{"formula": "ordered CaHf₀.₅Zr₀.₅Te₃", "sg": "No. 14", "xc": "PBEsol", "excess enthalpy over a mechanical mixture of Pnma CaHfTe₃ and Pnma CaZrTe₃ [meV per atom]": -0.232}
{"formula": "ordered CaHf₀.₂₅Zr₀.₇₅Te₃", "sg": "No. 2", "xc": "HSE06", "remark": "doubtful: it includes the strain energy of another functional's geometry", "excess enthalpy over a mechanical mixture of Pnma CaHfTe₃ and Pnma CaZrTe₃ [meV per atom]": -0.125}